Simulation summary

Within DFT-r2SCAN, GdHTe in P6̄m2 is found to have an electron density-of-states effective mass of 5.5 m_0, a conduction band effective density of states Nc at 300 K of 3.2e+20 cm⁻³, a spacing of the two lowest conduction bands in the spin channel of the CBM of 0.07 eV, a hole effective mass of 0.34 m_0, a valence band DOS mass of 0.44 m_0 and a valence band effective density of states Nv at 300 K of 7.3e+18 cm⁻³. lanthanum zinc iridium oxide (La₂ZnIrO₆) in R3̄ was studied in DFT-r2SCAN, where its V/N equals 12.5 Å^3/atom. Within r2SCAN + SOC, Rb3AgSe2 in R-3c is found to have a VB spin splitting of 0.00 meV, a spin-splitting coefficient αVB of 0.00 eV Å, a conduction-band spin splitting of 0.00 meV and a spin-splitting coefficient αCB of 0.00 eV Å. tantalum chromium gallium carbide (TaCrGaC) in P3̄m1 was studied in DFT-r2SCAN, where its magnitude of the Cr spin magnetic moment with spin-orbit coupling equals 2.10 Bohr magnetons. The 99Ru Mössbauer spectrum of Y3Ru2Rh in P4/mmm was studied in DFT-r2SCAN, where its isomer shift at Ru nuclei with respect to a metallic Ru absorber equals -0.19 mm/s, its nuclear quadrupole coupling constant of ruthenium equals 0.08 mm/s, its electric field gradient Vzz at Ru equals 1.07 ×10²¹ V/m² and its asymmetry parameter of the electric field gradient at Ru equals 0.00. gold sulfide (AuS) in C2/c was studied in DFT-r2SCAN, where its V/N equals 20.3 Å^3/atom. Within DFT-r2SCAN, SrCa₂LaIn₄ intermetallic in R3̄m is found to have a DOS at EF of 0.57 per eV per atom. Within DFT-r2SCAN, RbK3(O2)3 in R-3c is found to have an average Bader volume of Rb of 26.7 Å^3, an average Bader volume of K of 21.2 Å^3 and an average Bader volume of O of 17.8 Å^3.